GdScBr6 (C2, No. 5), Mössbauer hyperfine parameters of 155Gd; r²SCAN+rVV10; Gd Mössbauer isomer shift with respect to a source in SmPd3 0.52 mm/s; Gd Mössbauer quadrupole coupling constant e²qQ 1.45 mm/s; main component Vzz of the EFG tensor at Gd 3.30 ×10²¹ V/m²; EFG asymmetry parameter η at the Gd site 0.39
MnNiP (P-62m, No. 189); r2SCAN; main component Vzz of the EFG tensor at Mn -3.57 ×10²¹ V/m²; EFG asymmetry parameter η at the Mn site 0.02; abs(CQ) for Mn 28.5 MHz; highest nuclear quadrupole resonance frequency of manganese 8.55 MHz; main component Vzz of the EFG tensor at Ni -1.31 ×10²¹ V/m²; EFG asymmetry parameter η at the Ni site 0.05
La5YAg6 (Cmmm, No. 65); r2SCAN; closest Y–Ag contact distance 3.15 Å; closest La–Ag contact distance 3.22 Å
C6H8FeKN3O10 (P2/c, No. 13); r²SCAN+U+rVV10; mean net atomic charge of K from Bader analysis 0.89 e; mean net atomic charge of Fe from Bader analysis 1.59 e; mean net atomic charge of C from Bader analysis 1.49 e; mean net atomic charge of O from Bader analysis -1.27 e; mean net atomic charge of N from Bader analysis -1.29 e; mean net atomic charge of H from Bader analysis 0.64 e
Mg5Zn2Al (P63/mmc); r2SCAN; V/N 20.5 Å^3/atom
CaEu2Po3 (P-3m1, No. 164); HSE06; theoretical energy band gap 1.15 eV
SrNi2Zn (R-3m, No. 166); r2SCAN; abs(CQ) for Ni 11.5 MHz; highest nuclear quadrupole resonance frequency of nickel 5.75 MHz; main component Vzz of the EFG tensor at Zn 8.39 ×10²¹ V/m²; EFG asymmetry parameter η at the Zn site 0.00; abs(CQ) for Zn 24.8 MHz; highest nuclear quadrupole resonance frequency of zinc 7.43 MHz
strontium hydroxide fluoride (Pmn2_1, No. 31); r2SCAN; V/N 14.6 Å^3/atom
AcGaTiO5 (C2/c); r2SCAN; ΔE_hull 31 meV atom⁻¹; crystal binding energy relative to isolated atoms 6.28 eV atom⁻¹; density ρ 6.66 g/cc; formation energy per atom including spin-orbit coupling -3.121 eV atom⁻¹
C2H3AgN3O4Re (P-1, No. 2); r²SCAN+rVV10; total magnetic moment per atom 0.00 μ_B/atom
Ti3Ni5 (P4/mmm, No. 123); r2SCAN; mean Bader basin volume V_Bader of Ti 9.5 Å³; mean Bader basin volume V_Bader of Ni 14.3 Å³
La2CuSn3 (Fmmm, No. 69); r2SCAN; main component Vzz of the EFG tensor at Cu -0.43 ×10²¹ V/m²; EFG asymmetry parameter η at the Cu site 0.05; abs(CQ) for Cu 2.31 MHz; highest nuclear quadrupole resonance frequency of copper 1.16 MHz
Na3Nd2ErTe6 (C2/m, No. 12); r²SCAN+rVV10; mean Bader basin volume V_Bader of Na 10.1 Å³; mean Bader basin volume V_Bader of Nd 21.2 Å³; mean Bader basin volume V_Bader of Er 17.1 Å³; mean Bader basin volume V_Bader of Te 49.1 Å³
RaWF6 (C2/m); r²SCAN+U; ΔE_hull 0.0 meV atom⁻¹; density ρ 6.83 g/cc
LaAcO2Te (I4mm, No. 107); r2SCAN; V/N 23.6 Å^3/atom
SrRh2Ga2 (Fddd); r2SCAN; mean Bader basin volume V_Bader of Sr 19.3 Å³; mean Bader basin volume V_Bader of Rh 23.4 Å³; mean Bader basin volume V_Bader of Ga 17.8 Å³